Simulation summary

Task: estimate the SOGGA11 result for a Ca_Np center in NpSn3 (#123) (1-in-8 replacement).
Answer: DOS near EF (about ±0.4 eV) 1.535 states/eV per atom, spin polarization near EF 11.27 %, cell spin magnetic moment 4.033 Bohr magnetons and largest single-site spin moment (m_max) 3.698 Bohr magnetons

Q: What does r²SCAN give for a neutral W-on-Ru antisite (site 1 of 4) in Ta2WRu9 (P4/mmm) (48-atom cell)?
A: The mean outward relaxation of the nearest neighbours around the defect is 0.034 angstrom and the maximum host-atom displacement is 0.155 angstrom.